Ni21C6Sb2 (Fm-3m, no. 225) by DFT (PBE) -> largest spin moment on one atom 0.000 μB
CuCrTiS4 (Ima2) by DFT (PBE) -> largest spin moment on one atom 2.687 μB
ZnCr2O4 (Fd-3m), -2.4% biaxial strain in the (001) plane by LDA+U (remark: not the ground state) -> largest spin moment on one atom 2.914 μB
sidorenkite (Na3MnCPO7), [010] axis strained uniaxially by +0.8% by mBJ -> largest spin moment on one atom 4.594 μB
La3YMn4Si4 (P4mm, no. 99) by DFT (PBE) -> largest spin moment on one atom 2.000 μB
Sr3Ru2SnO9 (P4/mmm, no. 123) by DFT (PBE) (remark: doubtful) -> largest spin moment on one atom 1.416 μB
CaFe2Si4O12 (C2, no. 5) by r2SCAN meta-GGA (remark: not the ground state; doubtful: differences from other cells or methods may come from unequal k-meshes, smearings or other settings) -> largest spin moment on one atom 3.986 μB
Cr2O3 (R-3c, no. 167) by r2SCAN meta-GGA -> largest spin moment on one atom 2.795 μB; vs lab value: ordered moment = 2.8 μB (corundum, for Cr, neutron diffraction)
VS2, two-dimensional crystal, biaxial strain ε∥ = +2.4% by HSE06 hybrid DFT (remark: doubtful) -> largest spin moment on one atom 1.230 μB
Sr2FeOsO6 (I4/mmm) by r2SCAN meta-GGA -> largest spin moment on one atom 4.060 μB
Fe2Ir2O7 (Fd-3m) by PBE+U -> largest spin moment on one atom 4.210 μB
Sr2VAl3O8 (P21) by r2SCAN meta-GGA -> largest spin moment on one atom 1.800 μB
β-TeVO4 by r2SCAN meta-GGA -> largest spin moment on one atom 1.050 μB
MgFe3Cr8O16 (P-4m2) by r2SCAN meta-GGA -> largest spin moment on one atom 3.590 μB
Ti3VO8 (Cm, no. 8), ε_biax = -0.5% in the (001) plane by DFT (PBE) -> largest spin moment on one atom 0.701 μB, energy relative to the unstrained cell 0.532 meV/atom, mean in-plane stress, positive in tension -1.310 GPa
HfNi12Ga3 (P4/mmm, no. 123), (001) biaxial strain, ε∥ = +2%, ε⊥ = 0 by DFT-LDA -> largest spin moment on one atom 0.059 μB, energy relative to the unstrained cell 11.96 meV/atom, mean in-plane stress, positive in tension 8.594 GPa
Ge2MoCrTe6, two-dimensional crystal, uniaxial ΔL/L0 = +2% along the in-plane direction orthogonal to a shortest lattice vector by DFT (PBE) -> largest spin moment on one atom 2.936 μB, energy relative to the unstrained cell 2.395 meV/atom, uniaxial stress, positive in tension 0.976 N/m
BiVN2Br2 (Amm2, no. 38) by PBE+D3(BJ) -> largest spin moment on one atom 1.572 μB
Pb2NiWO6 (Fm-3m) by mBJ -> largest spin moment on one atom 1.799 μB
K6MnSe4 (P63mc, no. 186), ferromagnetic order by DFT (PBE) -> largest spin moment on one atom 4.621 μB
α-MoCl3 (C2/m), -2.4% biaxial strain in the (001) plane by HSE06@PBE -> largest spin moment on one atom 1.447 μB
CaCoC2O6 (R-3) by PBE+U -> largest spin moment on one atom 2.750 μB
Sr2RuNbO6 (I4/m, no. 87), (001) biaxial strain, ε∥ = +1.5%, ε⊥ = 0 by HSE06 hybrid DFT -> largest spin moment on one atom 0.672 μB
Li2MnN2 (P-3m1, no. 164), [1-100] axis strained uniaxially by -0.75% by r2SCAN meta-GGA -> largest spin moment on one atom 2.664 μB, energy relative to the unstrained cell 0.484 meV/atom, uniaxial stress, positive in tension -2.502 GPa